Calculated properties

r2SCAN molecular dynamics run on SiO2 (amorphous, 1.4 free OH/nm²), one impact of a neutral 5 eV Cl atom, target at 0 K, bombarded at normal incidence, line of incidence 0.34 Å from O (0.6 Å below the surface) and 1.46 Å from Si (1.2 Å below), depth zero at the highest host atom, negative on the vacuum side (remark: the total energy wasn't well conserved; one trajectory, not a mean; a learned potential made the glass) finished: potential energy change at 112.1 fs = 1.73 eV, potential energy change at 152.6 fs = 1.82 eV, potential energy change at 193.1 fs = 1.81 eV, potential energy change at 233.6 fs = 1.28 eV
HSE06 on r2SCAN geometries run on amorphous oxide of In and Ga in the atomic ratio 1:5, Ga atom (bonded to 4 O and 1 H; to 4 O without the defect; 1.72 Å from the defect) at interstitial H (charge -1; as H on metal; nearest metals Ga at 1.6 Å, Ga at 1.7 Å, Ga at 2.7 Å, Ga at 3.1 Å and Ga at 3.1 Å) (remark: such values missed their lab check; a learned potential made the glass; usually not the lowest form at this charge) finished: ⁷¹Ga quadrupole coupling constant (C_Q) = -5.9 MHz
LAK on r2SCAN geometries run on amorphous In-Ga-Zn oxide (In:Ga:Zn = 3:2:1), O atom (bonded to 4 In; 3.61 Å from the defect) at interstitial H (charge -1; as a hydroxyl; nearest metals Ga at 2.5 Å, In at 2.6 Å, Zn at 2.6 Å, Zn at 3.0 Å and In at 3.1 Å) (remark: such values missed their lab check; a learned potential made the glass; it may ionize in a larger cell; metals trap two of the electrons, and in HSE06 such forms are almost never as stable as charge +1; includes a lasting rearrangement of the glass) finished: C_Q (e²qQ/h) of ¹⁷O = -1.25 MHz
DD-PBE0 run on an O vacancy holding one H in amorphous In-Sc oxide (In:Sc = 5:1), mean over sites (remark: a learned potential made the glass; not checked against measurements; leaves out levels buried in the valence band, so may be too shallow; some of its traps are shallow in r2SCAN, and may ionise in a larger cell) finished: Ed − EC (filled KS defect level), q = -1 = -1.59 eV
r2SCAN + one-dimensional multiphonon theory with HSE06 coupling run on monoclinic HfO2, nearest-neighbor Al_Hf–Al_Hf pair, total spin moment of 1 μB in the -1 charge state and 0 μB in the -2 charge state, with a metastable structure in the -2 charge state (remark: one charge is never the lowest (negative U); the host also self-traps holes; from an extrapolated curve; near or past the s-wave limit, so it only shows fast capture; such values missed their lab check badly, and real capture can be far faster) finished: direct multiphonon hole capture cross-section at 300 K, charge state -2 = 7.3e-13 cm²
PBEsol ΔSCF on HSE06 geometries run on orthorhombic Hf0.5Zr0.5O2(100) on amorphous SiO2, Hf atom (bonded to 7 O at 2.05 to 2.60 Å and 1 Cl at 2.52 Å; bonded to the added Cl; 0.8 Å into the orthorhombic Hf0.5Zr0.5O2 from the interface) at an O vacancy with added Cl (charge -1; 0.6 Å into the orthorhombic Hf0.5Zr0.5O2 from the interface) in a stack (remark: atoms' shifts narrowly missed their lab check; one small model of the interface; the alloy is an ordered stand-in; the frozen core made Hf's shifts 21% too large in test molecules) finished: Hf 4f BE shift vs. the same atom without the defect = -0.35 eV, Hf 4f core-level shift in the initial-state approximation, with respect to the same atom in the absence of the defect = 0.31 eV, final-state relaxation contribution to the Hf 4f BE shift vs. the same atom with no defect = -0.66 eV
HSE06-D3(BJ)//r2SCAN+rVV10 run on bare GaN(10-10), reaction TiCl4 → TiCl3* + Cl* (dissociative adsorption), lateral cell size 0.99 nm² (remark: r2SCAN+rVV10 missed its lab check on barriers; a higher saddle may lie on the way; other bonds change too; the saddle covers only a later part of the step) finished: activation barrier from the start of the path = 0.05 eV, transition-state energy relative to the separated reactants = -3.53 eV
PBE0-D3(BJ)//ωB97X-D3(BJ) run on the gas-phase dissociative ionization e⁻ + Ru(acac)2(cod) → Ru(acac)2⁺ + cod + 2 e⁻, acac: acetylacetonato, cod: 1,5-cyclooctadiene (remark: not checked against measurements; an electronic state is unsure) finished: thermochemical onset at 0 K = 8.43 eV